Computed values

At the PET-OMat-S (machine-learned potential) level, Co2In (P63/mmc) (remark: without LO-TO splitting) shows a top optical phonon of 255 cm⁻¹.
According to DFT-PBEsol, tetragonal Sc$_2$ZrIn (P4/mmm) (remark: without LO-TO splitting) has a top optical phonon of 213 cm⁻¹.
According to PET-OMat-S+D3(BJ) (machine-learned potential), trigonal In$_4$Al$_2$NAs$_5$ (P3m1) (remark: without LO-TO splitting) has a top optical phonon of 684 cm⁻¹.
According to SevenNet-0 (machine-learned potential), tetragonal NbIr$_2$Co (P4/mmm) (remark: without LO-TO splitting) has a top optical phonon of 173 cm⁻¹.
According to PET-OMat-S (machine-learned potential), orthorhombic Sc$_4$SnSe$_3$ (Cmmm) (remark: without LO-TO splitting) has a top optical phonon of 247 cm⁻¹.
At the SevenNet-0 (machine-learned potential) level, LiMnN (Pmn21) (remark: doubtful: it relaxed to a cell whose proportions differ from the given one's by over 8%; without LO-TO splitting) shows a top optical phonon of 556 cm⁻¹.
At the PET-MAD-S 1.6 (machine-learned potential) level, Ga2InP2As (Pmm2) (remark: without LO-TO splitting) shows a top optical phonon of 364 cm⁻¹.
At the SevenNet-l3i5 (machine-learned potential) level, Zr4GaPbC2 (P-6m2) (remark: without LO-TO splitting) shows a top optical phonon of 490 cm⁻¹.
According to SevenNet-0 (machine-learned potential), hexagonal La$_2$ScAlO$_6$ (P$\bar{6}$m2) (remark: without LO-TO splitting) has a top optical phonon of 681 cm⁻¹.
According to PET-OMat-S (machine-learned potential), triclinic Ca$_2$MnN$_3$ (P$\bar{1}$) (remark: without LO-TO splitting) has a top optical phonon of 816 cm⁻¹.
According to HSE06+D3(BJ), C13H9NSe (P212121) (at 1 GPa) (remark: without LO-TO splitting) has a top optical phonon of 3252 cm⁻¹.
According to EAM (force field), TiNiAl3 (P3m1) (remark: without LO-TO splitting) has a top optical phonon of 292 cm⁻¹.
At the vdW-DF3-opt1 level, tetragonal LaPdAl$_5$ (P4/mmm) (remark: without LO-TO splitting) shows a top optical phonon of 322 cm⁻¹.
According to hybrid DFT (HSE06), cubic NiRhAl$_2$ (Fm$\bar{3}$m) (remark: without LO-TO splitting) has a top optical phonon of 334 cm⁻¹.
According to DFT (r2SCAN), LiTiIrSn (F-43m) (remark: without LO-TO splitting) has a top optical phonon of 404 cm⁻¹.
At the PET-OMat-S (machine-learned potential) level, triclinic AgAu$_3$In (P$\bar{1}$) (remark: without LO-TO splitting) shows a top optical phonon of 152 cm⁻¹.